First-principles data

With r²SCAN ΔSCF on r²SCAN+rVV10 geometries, we obtain for a Zr atom (bonded to 3 N and 2 C, and to 2 O of the surface) of intact adsorbed ZrCp(NMe2)3 on (-111)-oriented monoclinic ZrO2 after surface hydroxylation (4.5 × 10¹⁴ OH/cm² in bridging sites) (adsorbate coverage of 0.75 per nm²) (remark: not checked against measurements; partly dissociated, with a bond stretched by over 18%; a bond of the surface opens; less sure for a transition metal in a compound) a Zr 3d5/2 core-level binding-energy shift relative to Zr bonded to 3 N and 5 C in gaseous ZrCp(NMe2)3 of 0.23 eV, an initial-state part of the Zr 3d5/2 shift (relative to Zr bonded to 3 N and 5 C in gaseous ZrCp(NMe2)3) of 1.31 eV and a final-state (screening) part of the Zr 3d5/2 shift (relative to Zr bonded to 3 N and 5 C in gaseous ZrCp(NMe2)3) of -1.08 eV.